First-principles data

HSE06 gives V_Sc^0 (3-fold site) in Sc4BiAs2 (P2_1/m) (supercell size: 28 atoms) a DOS near E_F (about ±0.4 eV) of 0.397 states/eV per atom.
r2SCAN gives Se_S in HfZrCS (P-3m1) (1 in every 8 substituted) a DOS near E_F (about ±0.4 eV) of 0.211 states/eV per atom.
optB88-vdW gives H_i^0 in Ta4Ru5Zn (P4/mmm) (supercell size: 40 atoms) a DOS near E_F (about ±0.4 eV) of 0.791 states/eV per atom.
HISS gives Ge_Bi in Sc4C2Bi (R-3m) (1 in every 4 substituted) a DOS near E_F (about ±0.4 eV) of 0.374 states/eV per atom.
r2SCAN gives CrIr3 (Pm-3m) a DOS near E_F (about ±0.4 eV) of 0.688 states/eV per atom, a spin polarization near the Fermi level of 36.15 % and a maximum atom-resolved spin moment of 2.389 μ_B.
PBEsol predicts that Mo2Rh12SnGe (I4/mmm) has a DOS near E_F (about ±0.4 eV) of 0.715 states/eV per atom and an alloy formation enthalpy from the P4/mmm parent compounds MoRh6Sn and MoRh6Ge of 6.669 meV per atom.
optB88-vdW gives a neutral C interstitial in LaPd2GaGe (P4/nmm) (30-atom cell) a DOS near E_F (about ±0.4 eV) of 0.585 states/eV per atom.
HSE06 predicts that Tl_Ga in SrIn6Ga2 (P4/mmm) (1 in every 8 substituted) has a DOS near E_F (about ±0.4 eV) of 0.381 states/eV per atom.